Simulation summary

* the gas-phase reaction cyclo[C(CH3)(SiI3)CHCHCHCH] → cyclo[CHCHCHCHCI(CH3)] + SiI2: r²SCAN-D4//PBE0-D3(BJ) (remark: not checked against measurements) reaction enthalpy at 298 K 275.5 kJ mol⁻¹
* rs-Al0.83Sc0.17N with 33.3 cation% Ga, relaxed lattice parameters and positions (zero stress), one Al24Ga16Sc8N48 SQS, no configurational averaging: r²SCAN+rVV10 cell volume per cation 18.30 Å^3
* bare, unpassivated (110) InP, O atom (bonded to P and In of the surface; one of 2 alike) of reacted O3 (split into 3 × O (on In and P)), surface coverage 0.68 nm⁻²: PBEsol ΔSCF on r²SCAN+rVV10 geometries (remark: not checked against measurements; other products may be lower) ΔE_B(O 1s) relative to O-bound O in O3 gas -6.17 eV
* CoSi (P213), isolated [100] nanowire with a diameter of 0.78 nm, made, 20-atom Co10Si10 repeat unit: r2SCAN (remark: this method missed its lab check on elements' work functions; magnetic here, unlike the bulk, perhaps spuriously) workfunction ϕ 4.64 eV
* reaction Ir(acac)3* → Ir(acac)2* + acac* on Ir(111) precovered with 3.7 NH per nm², 1.61 nm² cell, acac: acetylacetonate: RPBE//rev-vdW-DF2 (remark: the search may have missed a lower arrangement of the layer; the clean surface was searched harder than the layer; it binds differently on the clean surface; the clean surface's value is doubtful) difference in gas-referenced transition-state energy between the covered and clean surfaces (covered − clean) 1.82 eV
* amorphous In-Ga-Zn oxide (In:Ga:Zn = 4:2:3), In atom (bonded to 6 O at 2.07 to 2.35 Å), defect-free, quenched sample 1: HSE06 on r²SCAN geometries (remark: such values missed their lab check, which had only other elements; a learned potential made the glass) indium-115 quadrupolar coupling C_Q -307 MHz
* P42/nmc-phase Hf0.5Zr0.5O2 whose cation sites are 18.8% Yb and whose O sites are 4.69% vacant, the vacancies compensating the dopant, relaxed lattice parameters and positions (zero stress), one Hf13Zr13Yb6O61 SQS, no configurational averaging: HSE06 (remark: not checked against measurements; the tetragonal cell is distorted, and is tetragonal only on average; nearer to cubic than to tetragonal) shortest pseudocubic lattice parameter 5.118 Å, intermediate pseudocubic lattice constant 5.136 Å, largest of the three pseudocubic cell lengths 5.143 Å
* 4H-SiC(11-20), otherwise H-terminated, reaction NH3(g) → NH2* + H* (dissociative adsorption; NH2 goes to the Si atom and H to the C atom) at two bonded surface atoms (bare Si and bare C), 1.07 nm² surface cell: transition-state theory on RPBE//r²SCAN+rVV10 (remark: r2SCAN+rVV10 missed its lab check on barriers) log₁₀ of the rate of crossing the barrier from the gas, per free site, in s⁻¹, at p = 1 Torr and T = 1600 °C 3.1, lg(k/s⁻¹), adsorbed state → TS, at 1100 °C 11.5, lg(k/s⁻¹), adsorbed state → TS, at 1350 °C 11.7, lg(k/s⁻¹), adsorbed state → TS, at 1600 °C 11.9